DFT results

| Formula | Symmetry | System | Theory | Remark | Result |
|---|---|---|---|---|---|
| CaO4Cl2 | #68 | two-dimensional structure, N = 2 layers | HISS | - | average electron effective mass 0.96 m0 |
| HfTaTi2Se8 | Cm | sheet, 2 layers | r2SCAN+D3(BJ) | - | work function φ 5.20 eV |
| NiC4N6 | #136 | - | AM05+U | - | theoretical largest energy gap near the Fermi level 2.703 eV; theoretical E_gap (HOMO-LUMO) 2.703 eV |
| Ti2Co3NiAl10 | #38 | - | PBEsol | - | DOS within ~0.4 eV of EF 0.459 states/eV per atom; highest phonon frequency at q = 0 for the cell used in the calculation 427.4 cm^-1; mixing energy relative to TiNi2Al5 and TiCo2Al5 in the I4/mmm structure -0.913 meV atom⁻¹ |
| Pt3S2Se2Te2 | #156 | neutral vacant S site (VS) (site 1 of 2), 36-atom cell, μi = μi(pure element) | r2SCAN+D3(BJ) | - | energy of formation 1.66 eV |
| ordered RbSr0.5Ca0.5As | #115 | Si atom occupying an As lattice site (SiAs), substituted fraction x = 1/8 | AM05 | doubtful: differences from other cells or methods may come from unequal k-meshes, smearings or other settings | max. atomic spin moment ms 0.192 μB |
| Mg4NbPd5 | #123 | - | r²SCAN | - | cell length a 2.982 Å; unit cell dimension c 17.69 Å; mass per unit volume 7.626 g/cm^3; avg. NN distance rNN 2.743 Å; separation of the closest pair of atoms 2.729 Å |
| La3Pt2Ge4 | #12 | Lu atom occupying a La lattice site (LuLa) (site 2 of 2), with 11.1% lutetium | PBEsol | - | DOS within ~0.4 eV of EF 0.528 states/eV per atom |
| Ti7TaC4 | R3m | neutral Ti vacancy (site 3 of 3), 24-atom cell | r2SCAN+SOC | - | DOS within ~0.4 eV of EF 0.556 states/eV per atom |
| Co3PdNi | #160 | - | PBEsol | - | cell length a 2.542 Å; unit cell dimension c 30.61 Å |
| Cr2O3 | - | (010) slab, thickness ≈ 8 Å, V substituted for the outermost Cr | PBEsol | - | magnetic moment per atom 0.90 μ_B/atom |
| ordered NbAs0.25P0.75 | #7 | neutral vacant As site (VAs), 32-site supercell | r²SCAN | - | mean radial shift ⟨Δr⟩ of the defect's first neighbours (negative if inward) -0.016 Å; largest displacement of a host atom 0.061 Å |
| Mn2N | #162 | C atom occupying a N lattice site (CN) (site 1 of 2), substituted fraction x = 1/9 | PBEsol+DMFT | - | largest long-lived d-shell local moment in the paramagnetic state 2.785 μB; maximum instantaneous local moment of a d shell 3.213 μB |
| KNa2BiBr6 | #146 | Li atom occupying a Na lattice site (LiNa) (site 2 of 2), substituted fraction x = 1/6 | HSE06 | - | substitution energy 0.24 eV |
| SrZrPdTe3(010) surface | #11 | 8.2 Å thick | revTPSS | - | electron affinity χ 3.77 eV |
| Mo4C3 | R3m | (11-20) surface, 4.5 Å film | r2SCAN+SOC | doubtful: it includes the strain energy of another functional's geometry | specific surface energy 2.66 J m-2 |